Calculated properties

DFT (PBEsol) run on Sn5SiGe6 (space group P3m1, #156), antimony substituting for tin (SbSn) (site 4 of 5), x_Sb = 20% (remark: doubtful) finished: unit-cell edge length c = 20.77 Å
DFT (PBEsol) run on SnCuAg2 (space group Pmn21, #31) finished: mean atomic volume = 16.8 Å^3/atom
EAM (force field) run on W2Ta (space group Fmmm, #69), (001) slab, 20.3 Å thick film finished: surface energy = 2.52 J/m^2
DFT (PBEsol) run on Cd2SeTe (space group R3m, #160), neutral missing cadmium atom (VCd) (next to 3 Se and 1 Te), supercell size: 28 atoms finished: computed widest band gap in the vicinity of the Fermi level = 0.605 eV, computed ε(lowest unoccupied) − ε(highest occupied) = 0.000 eV
rev-vdW-DF2 run on MoWS4 (space group P-6m2, #187), arsenic substituting for sulfur (AsS) (next to 3 W), 1 out of 16 (remark: doubtful: it includes the strain energy of another functional's geometry) finished: ΔE_sub = 2.21 eV
DFT (PBEsol) run on Si2CGe (space group Pm, #6), neutral missing carbon atom (VC) (site 1 of 3), relative to the pure elements, supercell of 24 atoms (remark: doubtful) finished: formation energy E_f = 0.66 eV
PET-MAD-S 1.6 (machine-learned potential) run on VNbN2 (space group P-6m2, #187), (11-20) slab, 5.7 Å thick film finished: surface energy = 3.16 J/m^2
HSE06@PBE run on tetragonal HfO2, (100) slab, 5.3 Å thick film finished: ionization potential = 5.78 eV
DFT (PBEsol) run on WSSe, neutral antisite tungsten on the sulfur sublattice (WS) in a sheet, supercell size: 36 atoms (remark: doubtful) finished: ionization potential = 4.17 eV
TPSS run on GeSnO4 (space group Cmmm), (010) surface, 6.6 Å film finished: E_vac − E_CBM = 6.11 eV
PET-MAD-S 1.6 (machine-learned potential) run on TiNbAlC (space group P63mc) finished: elastic stiffness constant C44 = 137.2 GPa, Voigt-Reuss-Hill Poisson ratio ν_VRH = 0.197, aggregate compressional wave velocity VP = 7.674 km s⁻¹, shear sound speed (polycrystalline) = 4.712 km s⁻¹, Debye characteristic temperature from elastic data = 640.8 K
HSE06@PBE run on Zn2SeTe (space group P3m1, #156), (11-20) slab, 4.2 Å thick film finished: ionization potential = 6.41 eV
PBE+D3(BJ) run on Sn2VS2Se4 (space group C2/m, #12) finished: density of electronic states g(E) within roughly 0.2 eV on either side of the Fermi level = 0.567 states/eV per atom, spin polarization around the Fermi energy = 60.95 %, maximum spin magnetic moment on a single atom = 1.156 μ_B
DFT (LDA) run on Zn8Cd2Te3S3Se4 (space group Pm, #6) finished: mean atomic volume = 23.3 Å^3/atom
LAK run on HInO2 (space group Pmn21, #31), (100) slab, 10.0 Å thick film (remark: doubtful: it includes the strain energy of another functional's geometry) finished: surface energy = 1.39 J/m^2
rSCAN run on PtLi2F6 (space group P42/mnm, #136), (001) slab, 13.7 Å thick film finished: ionization potential = 7.52 eV